Computed values

FrFeF$_6$ in No. 166 (in the unit cell of FrRuF$_6$) was studied in HSE03, where its theoretical band gap equals 3.85 eV.
Ta2Si3C4Ge in I-4m2 (-4.5% biaxial strain in the (110) plane, other dimensions held) was studied in MS2, where its theoretical band gap equals 0.00 eV.
Within r2SCAN50, CdMg$_4$S$_2$Se$_3$ in No. 160 is found to have a theoretical band gap of 5.71 eV.
Within PBEsol, MgBaSi in No. 129 is found to have a theoretical band gap of 0.00 eV.